[PBE] TaWO₄ (Cmmm), (010) surface, slab thickness = 14.2 Å: electronic DOS in a window of about ±0.2 eV centered on the Fermi energy = 0.444 states/eV per atom
[PBE] FeCoNi (Imm2), (010) surface, slab thickness = 7.0 Å: electronic DOS in a window of about ±0.2 eV centered on the Fermi energy = 1.176 states/eV per atom, spin polarization around the Fermi energy = -71.13 %, largest local magnetic moment (spin contribution) = 2.832 Bohr magnetons
[PW91] WMo₂ (Fmmm), (001) surface, slab thickness = 13.3 Å: electronic DOS in a window of about ±0.2 eV centered on the Fermi energy = 0.789 states/eV per atom
[PBEsol] CoAgIr (Imm2): electronic DOS in a window of about ±0.2 eV centered on the Fermi energy = 0.904 states/eV per atom, average v_F = 3.091 10⁵ m/s, spin polarization around the Fermi energy = -6.92 %, largest local magnetic moment (spin contribution) = 1.588 Bohr magnetons
[PBE] L10 PtNi (P4/mmm): electronic DOS in a window of about ±0.2 eV centered on the Fermi energy = 1.975 states/eV per atom
[PBEsol] IrRh5, (100) film, about 13 Å thick ({111} on the underlying cubic axes), with Cu for the outermost Rh (remark: doubtful): electronic DOS in a window of about ±0.2 eV centered on the Fermi energy = 1.193 states/eV per atom
[LDA] Fe₃Co (Immm), (010) surface, slab thickness = 4.0 Å: electronic DOS in a window of about ±0.2 eV centered on the Fermi energy = 0.967 states/eV per atom, spin polarization around the Fermi energy = -64.01 %, largest local magnetic moment (spin contribution) = 2.820 Bohr magnetons
[PBE] ordered W₀.₆Mo₀.₄ (C2/m), (100) surface, slab thickness = 19.5 Å: electronic DOS in a window of about ±0.2 eV centered on the Fermi energy = 0.655 states/eV per atom
[r²SCAN] Li2AgSn2, (001) film, about 10 Å thick (on the ordered crystal's own axes) (remark: doubtful): electronic DOS in a window of about ±0.2 eV centered on the Fermi energy = 0.511 states/eV per atom
[PBE] molybdenum phosphide (MoP), thin (101̄0)-oriented layer, thickness ~8 Å, C replacing the outermost P atoms: electronic DOS in a window of about ±0.2 eV centered on the Fermi energy = 0.609 states/eV per atom
[PBEsol] Pt (Fm-3m), (110) surface, 4.2 Å film: electronic DOS in a window of about ±0.2 eV centered on the Fermi energy = 2.686 states/eV per atom
[rev-vdW-DF2] indium (In) (I4/mmm), (100) surface, slab thickness = 5.0 Å (remark: doubtful): electronic DOS in a window of about ±0.2 eV centered on the Fermi energy = 0.602 states/eV per atom
[PBEsol] Mn₂Cu₃ (C2/m), (100) surface, slab thickness = 3.7 Å: electronic DOS in a window of about ±0.2 eV centered on the Fermi energy = 0.690 states/eV per atom, spin polarization around the Fermi energy = -54.74 %, largest local magnetic moment (spin contribution) = 3.760 Bohr magnetons
[LDA] dihafnium silicide (Hf₂Si) (I4/mcm), (101) surface, slab thickness = 4.0 Å: electronic DOS in a window of about ±0.2 eV centered on the Fermi energy = 0.949 states/eV per atom
[PBEsol] NiCu₄Al₅ (Cm): electronic DOS in a window of about ±0.2 eV centered on the Fermi energy = 0.239 states/eV per atom
[WC] MgFe2O3, (001) film, about 13 Å thick: electronic DOS in a window of about ±0.2 eV centered on the Fermi energy = 0.531 states/eV per atom, spin polarization around the Fermi energy = -85.85 %, largest local magnetic moment (spin contribution) = 3.492 Bohr magnetons
[PBEsol] VPtSi (F4̄3m), (110) surface, slab thickness = 8.2 Å: electronic DOS in a window of about ±0.2 eV centered on the Fermi energy = 0.813 states/eV per atom, spin polarization around the Fermi energy = 31.02 %, largest local magnetic moment (spin contribution) = 1.668 Bohr magnetons
[PBEsol] ordered Ga₀.₂Al₀.₈ (C2/m), (001) surface, slab thickness = 12.1 Å: electronic DOS in a window of about ±0.2 eV centered on the Fermi energy = 0.334 states/eV per atom
[LDA] D0a TaNi₃: electronic DOS in a window of about ±0.2 eV centered on the Fermi energy = 0.631 states/eV per atom
[LDA] iron (Fe) (Fm3̄m), (110) surface, slab thickness = 10.8 Å (remark: doubtful): electronic DOS in a window of about ±0.2 eV centered on the Fermi energy = 1.821 states/eV per atom
[rSCAN] HfTaNbC₃ (I4mm): electronic DOS in a window of about ±0.2 eV centered on the Fermi energy = 0.305 states/eV per atom
[BLYP] TaMo, thin (010)-oriented layer, approx. thickness: 14 Å, orientation: {110} (parent cubic basis), substitution: W for outermost Ta: electronic DOS in a window of about ±0.2 eV centered on the Fermi energy = 0.679 states/eV per atom
[RPBE] BaZrO₂ (R3m), (112̄0) surface, slab thickness = 7.5 Å: electronic DOS in a window of about ±0.2 eV centered on the Fermi energy = 0.666 states/eV per atom
[AM05] FeCo₃ (C2/c): electronic DOS in a window of about ±0.2 eV centered on the Fermi energy = 1.043 states/eV per atom, spin polarization around the Fermi energy = -49.45 %, largest local magnetic moment (spin contribution) = 2.405 Bohr magnetons